CGeSi4 (space group Imm2, No. 44) by GGA-PBEsol => E_f 0.25 eV per atom